Computed values

According to vdW-DF3-opt2, hexagonal ordered Cs2Rb0.5K0.5P (P-6m2) (remark: doubtful: it includes the strain energy of another functional's geometry) has a ΔH_f of -0.27 eV per atom.
According to HSE06+D3(BJ), trigonal SnPt3S4Se4 (P3m1) (remark: doubtful: it includes the strain energy of another functional's geometry) has a ΔH_f of -0.48 eV per atom.
At the mBEEF level, tetragonal MgCo2Pb (P4/mmm) shows a ΔH_f of 0.26 eV per atom.
According to PET-OMat-S (machine-learned potential), monoclinic Pt16BiAs (C2/m) has a ΔH_f of 0.00 eV per atom.